Calculations on KBaSb (F-43m) with diffusion Monte Carlo on cohesion (with LDA's fixed nodes, against r2SCAN) yield a diffusion Monte Carlo correction to the cohesive energy of 0.08 eV/atom. Calculations on B₇Mg (Amm2, no. 38) with diffusion Monte Carlo on cohesion (with LDA's fixed nodes, against r2SCAN) yield a diffusion Monte Carlo correction to the cohesive energy of -0.19 eV/atom. Calculations on zincblende CSi with diffusion Monte Carlo on cohesion (with LDA's fixed nodes, against r2SCAN) yield a diffusion Monte Carlo correction to the cohesive energy of 0.05 eV/atom. With diffusion Monte Carlo on cohesion (with LDA's fixed nodes, against r2SCAN), we obtain for YAP (AlO₃Y) a diffusion Monte Carlo correction to the cohesive energy of 0.08 eV/atom. Calculations on I₆N₄O₅Y₄Zr₄ (P-4m2, no. 115) with diffusion Monte Carlo on cohesion (with LDA's fixed nodes, against r2SCAN+rVV10) yield a diffusion Monte Carlo correction to the cohesive energy of -0.01 eV/atom. With diffusion Monte Carlo on cohesion (with LDA's fixed nodes, against r2SCAN), we obtain for CFNSi₂ (P3m1, no. 156) a diffusion Monte Carlo correction to the cohesive energy of 0.03 eV/atom. Calculations on B₆Sb (R-3m, no. 166) with diffusion Monte Carlo on cohesion (with LDA's fixed nodes, against r2SCAN+rVV10) yield a diffusion Monte Carlo correction to the cohesive energy of -0.25 eV/atom. With diffusion Monte Carlo on cohesion (with LDA's fixed nodes, against r2SCAN+rVV10), we obtain for CdI2-type S₂Si (P-3m1, no. 164) a diffusion Monte Carlo correction to the cohesive energy of -0.22 eV/atom. Calculations on B46C13 (P1) with diffusion Monte Carlo on cohesion (with LDA's fixed nodes, against r2SCAN) yield a diffusion Monte Carlo correction to the cohesive energy of -0.14 eV/atom. Calculations on O₃SSi₂ (P2₁, no. 4) with diffusion Monte Carlo on cohesion (with LDA's fixed nodes, against r2SCAN+rVV10) yield a diffusion Monte Carlo correction to the cohesive energy of -0.07 eV/atom. Calculations on tetragonal F₂Mg with diffusion Monte Carlo on cohesion (with LDA's fixed nodes, against r2SCAN) yield a diffusion Monte Carlo correction to the cohesive energy of -0.03 eV/atom. Calculations on LiScSi (F-43m, no. 216) with diffusion Monte Carlo on cohesion (with LDA's fixed nodes, against r2SCAN) yield a diffusion Monte Carlo correction to the cohesive energy of -0.21 eV/atom. With diffusion Monte Carlo on cohesion (with LDA's fixed nodes, against r2SCAN), we obtain for CKN (Pmmn, no. 59) a diffusion Monte Carlo correction to the cohesive energy of 0.03 eV/atom. With diffusion Monte Carlo on cohesion (with LDA's fixed nodes, against r2SCAN), we obtain for Li3C2I (R3m) a diffusion Monte Carlo correction to the cohesive energy of 0.07 eV/atom. Calculations on AlB₂₃Si₅ (Cm, no. 8) with diffusion Monte Carlo on cohesion (with LDA's fixed nodes, against r2SCAN+rVV10) yield a diffusion Monte Carlo correction to the cohesive energy of -0.27 eV/atom. Calculations on PBrO4 (I-4) with diffusion Monte Carlo on cohesion (with LDA's fixed nodes, against r2SCAN) yield a diffusion Monte Carlo correction to the cohesive energy of -0.17 eV/atom. Calculations on low-cristobalite AlPO4 (C2221) with diffusion Monte Carlo on cohesion (with LDA's fixed nodes, against r2SCAN) yield a diffusion Monte Carlo correction to the cohesive energy of 0.01 eV/atom. With diffusion Monte Carlo on cohesion (with LDA's fixed nodes, against r2SCAN), we obtain for AlBO₃ (P2₁/c, no. 14) a diffusion Monte Carlo correction to the cohesive energy of 0.04 eV/atom. Calculations on B₄C (Cm, no. 8) with diffusion Monte Carlo on cohesion (with LDA's fixed nodes, against r2SCAN) yield a diffusion Monte Carlo correction to the cohesive energy of -0.11 eV/atom. Calculations on SbO2F (P21/c) with diffusion Monte Carlo on cohesion (with LDA's fixed nodes, against r2SCAN) yield a diffusion Monte Carlo correction to the cohesive energy of 0.13 eV/atom. Calculations on Cs₂O₃Te (P-3m1, no. 164) with diffusion Monte Carlo on cohesion (with LDA's fixed nodes, against r2SCAN) yield a diffusion Monte Carlo correction to the cohesive energy of -0.12 eV/atom. Calculations on AlLi₅S₄ (Pnma, no. 62) with diffusion Monte Carlo on cohesion (with LDA's fixed nodes, against r2SCAN) yield a diffusion Monte Carlo correction to the cohesive energy of 0.05 eV/atom. Calculations on Sb2B3N3Te2Br2 (P321) with diffusion Monte Carlo on cohesion (with LDA's fixed nodes, against r2SCAN+rVV10) yield a diffusion Monte Carlo correction to the cohesive energy of -0.12 eV/atom. With diffusion Monte Carlo on cohesion (with LDA's fixed nodes, against r2SCAN), we obtain for Ca₁₄I₁₄Li₆P₆S (P-3, no. 147) a diffusion Monte Carlo correction to the cohesive energy of -0.05 eV/atom. Calculations on Be₈C₅Si (I-4m2, no. 119) with diffusion Monte Carlo on cohesion (with LDA's fixed nodes, against r2SCAN) yield a diffusion Monte Carlo correction to the cohesive energy of -0.27 eV/atom. With diffusion Monte Carlo on cohesion (with LDA's fixed nodes, against r2SCAN+rVV10), we obtain for AsF₅ (R32, no. 155) a diffusion Monte Carlo correction to the cohesive energy of 0.04 eV/atom. With diffusion Monte Carlo on cohesion (with LDA's fixed nodes, against r2SCAN), we obtain for AsCa₃P (Ibca, no. 73) a diffusion Monte Carlo correction to the cohesive energy of -0.25 eV/atom. Calculations on (ClO2F)(ClO3F) (P212121) with diffusion Monte Carlo on cohesion (with LDA's fixed nodes, against r2SCAN+rVV10) yield a diffusion Monte Carlo correction to the cohesive energy of -0.33 eV/atom. With diffusion Monte Carlo on cohesion (with LDA's fixed nodes, against r2SCAN+rVV10), we obtain for N₂SiSr (P2₁/c, no. 14) a diffusion Monte Carlo correction to the cohesive energy of -0.16 eV/atom. With diffusion Monte Carlo on cohesion (with LDA's fixed nodes, against r2SCAN+rVV10), we obtain for AlPS4 (P-42c) a diffusion Monte Carlo correction to the cohesive energy of -0.13 eV/atom. With diffusion Monte Carlo on cohesion (with LDA's fixed nodes, against r2SCAN+rVV10), we obtain for AsB₂ (Fddd, no. 70) a diffusion Monte Carlo correction to the cohesive energy of -0.23 eV/atom. Calculations on B₆P (R-3m, no. 166) with diffusion Monte Carlo on cohesion (with LDA's fixed nodes, against r2SCAN) yield a diffusion Monte Carlo correction to the cohesive energy of -0.12 eV/atom.